- hydroxylated α-Al2O3(0001), with 15.3 bridging OH per nm², surface Al atom (bonded to 6 O; 1.2 Å below the surface's top heavy atom; one of 7 alike): HSE06 ΔSCF on r2SCAN+rVV10 geometries Al 2p3/2 CLS relative to the substrate component 0.29 eV